Calculated properties

We ran GW (G₀W₀@PBE) on potassium telluride (Fm-3m) and found that its calculated band gap Eg is 3.9 eV.
We ran r2SCAN meta-GGA on Nb3AlC2 (P6_3/mmc) and found that its cell parameter a is 3.116 Å, its c-axis length is 19.19 Å, its crystallographic density Dx is 6.787 g/cm^3, its avg. NN distance rNN is 2.306 Å, its shortest C–neighbor distance in the first coordination shell is 2.183 Å and its longest center-to-vertex distance in the C coordination polyhedron is 2.233 Å.
When In3GaTe2Se2 (P3m1) is calculated with B3LYP (remark: doubtful: the step to a band edge, which was taken from another method's bands, may not hold here), the calculated band gap Eg is 0.9 eV.
We ran DFT (PBE) on InGa3AlN5 (Cm) (+3% uniaxial strain along [100], other dimensions held) and found that its calculated Eg (direct) is 0.997 eV.